Calculated properties

ordered Sn0.25Si0.25Ge0.5 (P-3m1, no. 164) by r2SCAN => electronic DOS in a window of about ±0.2 eV centered on the Fermi energy 0.029 states/eV per atom
RhZnSb (F-43m, no. 216), (110) face, 8.6 Å film by MVS => electronic DOS in a window of about ±0.2 eV centered on the Fermi energy 0.549 states/eV per atom
V2Fe (P-3m1) by LDA => electronic DOS in a window of about ±0.2 eV centered on the Fermi energy 0.633 states/eV per atom
V4Mo3 (R-3m, no. 166) by LDA => electronic DOS in a window of about ±0.2 eV centered on the Fermi energy 0.860 states/eV per atom
Ir3Co2 (R-3m) by PBEsol => electronic DOS in a window of about ±0.2 eV centered on the Fermi energy 1.179 states/eV per atom, spin polarization around the Fermi energy -13.66 %, Voigt–Reuss–Hill shear modulus 194.7 GPa, polycrystalline Young's modulus (Hill) 484.5 GPa, elastic stiffness c11 635.7 GPa, elastic stiffness c12 192.5 GPa
MgNi5, (010) film, about 11 Å thick, with Au for the outermost Ni by PBEsol => electronic DOS in a window of about ±0.2 eV centered on the Fermi energy 0.945 states/eV per atom, spin polarization around the Fermi energy -53.94 %, largest on-site spin moment 0.469 Bohr magnetons
Ca5PdAg4 (P4/mmm, no. 123), (101) face, 3.5 Å film by r2SCAN => electronic DOS in a window of about ±0.2 eV centered on the Fermi energy 0.723 states/eV per atom
BaPdCuSb2 (P4/nmm, no. 129), (100) face, 9.3 Å film by r2SCAN => electronic DOS in a window of about ±0.2 eV centered on the Fermi energy 0.403 states/eV per atom